Calculated properties

Within rev-vdW-DF2//r²SCAN+rVV10, the reaction Ba* + 2 F* + 2 SiH4(g) → Ba vacancy + BaH2(g) + 2 SiH3F(g) at a top Ba atom (originally bonded to 7 F) on BaF2 (111) (1.48 nm² cell) (remark: r2SCAN+rVV10 missed its lab check on which materials etch) is found to have a ΔE_rxn per atom removed (overall reaction) of 8.13 eV.
Within r²SCAN on r²SCAN+rVV10 geometries, the reaction Si-O + HF → Si-F + H-O of one molecule with one Si-O bond in Y2Si2O7 in non-crystalline form (at one 1.64 Å bond picked for a low transition state, with the attacked Si bonded to 4 O, and the leaving O to 1 Si and 2 Y at angles of 106° and 147° to the bond) (remark: the same calculation in r2SCAN+rVV10 missed its lab check on reaction energies; a learned potential made the glass; other bonds change too; the search is unsure in glasses with a metal; the molecule splits at another bond first) is found to have a reaction energy ΔE referenced to the isolated molecule and the bare glass, negative if favorable of -0.36 eV.
The band of the antisymmetric C-H stretch of CH3 bonded to N (the lower in wavenumber of 2 such; 2 modes per cell) at the reacting site before the step O-H* + O-SiMe2(NMe2)* → (O)2SiMe2* + HNMe2 (earlier: SiMe2(NMe2)2 binds at O-H and loses NMe2 as HNMe2) on hydroxylated (0001) surface of α-Al2O3 at a bridging OH coverage of 15.3 nm⁻² (1.4 nm² cell) was studied in GGA-PBEsol (remark: not checked against measurements), where its integrated IR absorption intensity per cell, polarised along the surface normal equals 170 km/mol.
Within B2GP-PLYP-D3(BJ)//ωB97X-D3(BJ), the gas-phase dissociation CoH(cod) → Co(cod) + H (cod: 1,5-cyclooctadiene) (remark: not checked against measurements; a ground state's spin is unsure; spin-contaminated; an electronic state is unsure) is found to have a bond dissociation energy at 0 K of 2.46 eV.
the Rh(cyclo[CCH2CH2CHCHCH2CH2CH]) on Rh(211) system with 15.0 coadsorbed O atoms per nm² present beforehand (1.07 nm² cell) was studied in optB88-vdW//rev-vdW-DF2 (remark: the same calculation in rev-vdW-DF2 missed its lab check on clean surfaces; the surface itself rearranges; the search may have missed a lower arrangement of the layer), where its formation energy relative to Rh(s), CH4(g) and H2(g) equals 7.30 eV.
Within r²SCAN+rVV10, the reaction Si-N + CH3OH → Si-OCH3 + H-N of one molecule with one Si-N bond in amorphous SiOCN containing 11 atomic percent hydrogen (modeled as Si40O40N18C10H14) (at one 1.72 Å bond picked as typical, with the attacked Si bonded to 2 O and 2 N, and the leaving N to 3 Si at angles of 122° and 127° to the bond) (remark: this method missed its lab check on reaction energies; the glass is a bond-switching model; other bonds change too; the attacked bond doesn't fully break) is found to have a reaction energy ΔE referenced to the isolated molecule and the bare glass, negative if favorable of 0.96 eV.
Within HSE, silicon-site chromium (Cr_Si) in sinoite (disilicon dinitride oxide) (charge 0, spin 1, about C1 symmetry, nucleus: N with 2 Si at 1.71 to 1.72 Å and 1 Cr at 1.82 Å, 1.82 Å from the atom with the most spin) is found to have an a_iso(¹⁴N) of -5.77 MHz, an axial part b of the ¹⁴N hyperfine interaction (A∥ = a_iso + 2b) of -0.62 MHz, a ¹⁴N quadrupole coupling constant e²qQ/h of -1.45 MHz, a quadrupolar asymmetry parameter ηQ of 0.07, a Voronoi spin population of the atom of -0.005 electrons and a Ns↑ − Ns↓ in the atom's PAW sphere of -0.004 electrons.
the cleavage of the Hf–O bond by H2O2 (O–O bond retained) in water for the HfF3-OHf(OH)3 cluster model of HfO2 (3 further explicit waters, etchant at 1 mol/L, a path on which the metal first binds the new group) was studied in r²SCAN-D4/SMD//B3LYP-D4 (remark: this method missed its lab check; includes the metal's uptake of water; the metal may hold too few waters; forms with a further bridge, which can be much lower, were left out), where its Gibbs free energy of the reactant complex relative to the separated reactants at 25 °C equals -101.9 kJ/mol, its ΔG of TS1 for Hf-O bond formation at 25 °C with respect to the separate reactants equals -77.1 kJ/mol, its Gibbs free energy of the first intermediate (bond intact, new non-water ligand on the metal) relative to the separated reactants at 25 °C equals -120.3 kJ/mol, its free energy of the hydrogen-transfer transition state TS2 with respect to the isolated reactants at 25 °C equals -121.3 kJ/mol, its G(INT2) − G(separated reactants) at 25 °C (bond intact, new non-aqua ligand on the metal) equals -143.2 kJ/mol and its Gibbs free energy at 25 °C of the 3rd intermediate (bond uncleaved, newly coordinated non-aqua ligand on the metal) minus that of the isolated reactants equals -138.3 kJ/mol.
A Zn atom (bonded to 4 O; 2.49 Å from the defect) at interstitial H (charge -1; as a hydroxyl; nearest metals Zn at 2.5 Å, Zn at 2.5 Å, Zn at 2.6 Å, Zn at 2.7 Å and In at 2.9 Å) in a-In-Zn-O (cation ratio In:Zn = 1:5) was studied in HSE06 on r²SCAN geometries (remark: such values missed their lab check; a learned potential made the glass; it may ionize in a larger cell; metals trap two of the electrons, and in HSE06 such forms are almost never as stable as charge +1; includes a lasting rearrangement of the glass), where its ⁶⁷Zn quadrupole coupling constant (C_Q) equals -21.7 MHz.
Selenium-site tin (Sn_Se) in S3SeZn4 (P-43m) (an ordered alloy) was studied in r²SCAN (remark: the spin is unsure), where its unpaired-spin count for q = +4 equals 0.0, its unpaired-spin count for q = +1 equals 3, its unpaired-spin count for q = 0 equals 2, its unpaired-spin count for q = -1 equals 1, its unpaired-spin count for q = -2 equals 0.0 and its on-site magnetic moment of Sn in the +1 charge state, integrated over the PAW sphere equals 0.86 μ_B.
An In atom (bonded to 5 O at 2.06 to 2.29 Å) in a-In-Ga-O (cation ratio In:Ga = 1:2) (defect-free, quenched sample 5) was studied in LAK on r²SCAN geometries (remark: such values missed their lab check, which had only other elements; a learned potential made the glass), where its C_Q(¹¹⁵In) equals -253 MHz.
Within HSE06 ΔSCF on r²SCAN+rVV10 geometries, a C atom (in C4H10Al; bonded to 3 H and C; one of 2 alike) of reacted AlEt3 (split into C4H10AlCl (with Cl from the slab, with no bond to the surface) and C2H5 (on Si)) on Si0.5Ge0.5(100)-(2×1), with one Cl on each dimer atom (coverage 0.82 per nm²) (remark: not checked against measurements; one random arrangement of the alloy; other products may be lower) is found to have a ΔBE(C 1s) vs. C bonded to 3 H and C in AlEt3(g) of -1.18 eV.
The reaction O-H* + O-SiH2(NEt2)* → (O)2SiH2* + HNEt2 (later ligand exchange; following O-H* + SiH2(NEt2)2 → O-SiH2(NEt2)* + HNEt2; the grafted Si is bonded to one O of the surface) on low-cristobalite SiO2(101) carrying 4.9 single (Q³) SiOH groups per 100 Å² (1.63 nm² cell) was studied in r²SCAN+rVV10, where its outward dipole moment change Δμ per cell after the reaction step, relative to the surface before it, excluding any gas-phase product equals -0.40 e Å.
Er-substituted polar orthorhombic ZrO2 with Er on 6.25% of cation sites and 1.56% of the O sites vacant to compensate it ((111) film at 0% biaxial strain, one quasi-random Zr30Er2O63 cell, uniform polarization reversal with the polar and spacer layers swapping roles) was studied in GGA-PBEsol (remark: not checked against measurements), where its ferroelectric switching barrier equals 32.8 meV per formula unit, its energy of the switched state relative to the initial state, with the dopant sites unchanged equals 15.3 meV per formula unit and its spontaneous polarisation along c, taken as half the switched charge equals 48.6 μC cm⁻².
substitutional C on an O site near the amorphous HfO2/amorphous InGaZn4O7 interface (0.2 Å into the amorphous HfO2 from interface 1) was studied in HISS (remark: one site in one model; one charge is only metastable; includes a wider rearrangement of the stack; the same calculation in HSE06 missed its lab check), where its (+4/+3) charge transition level above the VBM of amorphous InGaZn4O7 equals 4.63 eV, its (+4/0) charge transition level above the VBM of amorphous InGaZn4O7 equals 3.79 eV, its (+2/+1) charge transition level above the VBM of amorphous InGaZn4O7 equals 4.09 eV, its (0/-1) charge transition level above the VBM of amorphous InGaZn4O7 equals 4.67 eV and its (0/-2) charge transition level above the VBM of amorphous InGaZn4O7 equals 3.86 eV.
Within r²SCAN on HSE06 geometries, a gallium–nitrogen defect pair (Ga_Zr–N_O) in monoclinic zirconia (charge +3, spin 1/2, on the O site with 3 Zr at a mean 2.09 Å, about C1 symmetry, nucleus: Zr with 6 O at 2.00 to 2.29 Å and 1 N at 2.79 Å, 2.79 Å from the atom with the most spin) is found to have a quadrupole interaction constant eQV_zz/h for zirconium-91 of 57.3 MHz and a Voronoi spin population of the atom of 0.018 electrons.
The reaction O-In(acac)2* + H2O → O-In(OH)(acac)* + Hacac (co-reactant's ligand exchange; following O-H* + In(acac)3 → O-In(acac)2* + Hacac; the grafted In is bonded to one O and one OH of the surface) on hydroxylated wurtzite ZnO(0001), with 5.6 bridging OH per nm² (1.08 nm² cell) was studied in HSE06-D3(BJ)//r²SCAN+rVV10 (remark: r2SCAN+rVV10 missed its lab check on barriers; a lower path may exist; the polar slab has an unscreened field), where its energy barrier measured from an intermediate equals 1.03 eV, its apparent activation energy (TS relative to the separated reactants) equals -0.08 eV, its Ea,rev (from an intermediate) equals 1.00 eV and its effective energy barrier including the desorption step (largest climb from any state to any later state) equals 1.88 eV.
Within B3LYP-D4/C-PCM, the first TS of the aqueous ScF2(H2O)-NHSc(OH)2(H2O) + HCl reaction (Sc-N bond breaking, cluster model of ScN) (3 further explicit waters, etchant at 1 mol/L, its parts already together, a path on which the metal first binds the new group; at this point: Sc-Cl forms) is found to have an internuclear distance of the scissile Sc–N bond to the leaving group of 2.194 Å, an absolute value of the imaginary frequency of 77 cm-1, an incipient Sc–Cl bond length of 3.193 Å and an entering group–reaction centre–leaving group angle of 78 degrees.
Within CCSD(T)//ωB97X-D3(BJ), the gas-phase ion-pair formation e⁻ + La(NMe2)2(OH) → La(NMe2)2⁺ + OH⁻ + e⁻ (remark: not checked against measurements) is found to have a thermochemical threshold at 0 K of 8.01 eV.
Si(OEt)4 adsorbed on hydroxylated β-Ga2O3(010), with 5.8 terminal OH and 5.8 bridging OH per nm² (coverage 0.73 per nm², intact) was studied in r²SCAN+rVV10, where its total Bader charge summed over the adsorbate atoms, net of nuclear charge equals 0.02 e and its adsorption-induced vacuum level shift equals -0.78 eV.
Substitutional chlorine (Cl_C) in C (carbon) (Fd-3m) (net spin 3 μB at charge 0 and 2 μB at charge -1) was studied in HSE (remark: the spin is unsure; such barriers missed their lab check, and real ones can be far lower), where its Eb (Marcus), electron capture, q = 0 equals 0.42 eV.
Within PW6B95-D3(BJ)//ωB97X-D3(BJ), the gas-phase ligand exchange Pt(acac)2 + Al(CH3)2Cl → Pt(acac)Cl + Al(acac)(CH3)2 (acac: acetylacetonate) (remark: not checked against measurements; a run didn't converge) is found to have a relative enthalpy ΔH of the singlet TS in step 1 of 2 at 298 K (separated reactants as zero) of -13.9 kJ/mol.
MoSi2 (molybdenum disilicide) (P6_222) (C40 structure, in shear on (11-21) along [1-100], other stresses relaxed) was studied in r²SCAN (remark: treated as a metal, though r2SCAN gives it a small gap), where its E_strain at shear strain γ = 1.4% equals 1.5 meV atom⁻¹, its E_strain at shear strain γ = 3.5% equals 9.1 meV atom⁻¹, its E_strain at shear strain γ = 7% equals 35.8 meV atom⁻¹, its E_strain at shear strain γ = 10.5% equals 78.4 meV atom⁻¹, its E_strain at shear strain γ = 14% equals 133.8 meV atom⁻¹ and its E_strain at shear strain γ = 17.5% equals 198.3 meV atom⁻¹.
The reaction O-H* + InMe3 → O-InMe2* + CH4 (first ligand exchange) on amorphous HfO2 with 6.7 × 10¹⁴ OH groups/cm² (1.19 nm² cell) was studied in RPBE//r²SCAN+rVV10 (remark: r2SCAN+rVV10 missed its lab check on barriers; one patch of a glass that a learned potential made), where its activation energy Ea measured from the adsorbed state equals 0.80 eV, its ΔE‡ relative to separated reactants equals 0.73 eV and its Ea,rev (from adsorbed products) equals 1.71 eV.